Computed values

The F–Be complex (F(i)–Be(Ga)) in hexagonal gallium nitride (charge -1, Cs symmetry, local vibrational mode: the 7th highest of 7, in a phonon gap) was studied in r²SCAN, where its fractional contribution of the defect's beryllium atom to the kinetic energy of the mode equals 0.22, its squared amplitude of the normalised mass-weighted eigenvector on one N atom at a distance of 1.80 Å from the defect Be equals 0.17, its squared amplitude of the normalised mass-weighted eigenvector on one N atom at a distance of 1.81 Å from the defect Be equals 0.17, its squared amplitude of the normalised mass-weighted eigenvector on one N atom at a distance of 1.79 Å from the defect Be equals 0.14, its squared amplitude of the normalised mass-weighted eigenvector on one N atom at a distance of 2.07 Å from the defect F equals 0.09 and its fractional contribution to the mode kinetic energy from a Ga neighbour 2.51 Å away from the F of the defect equals 0.04.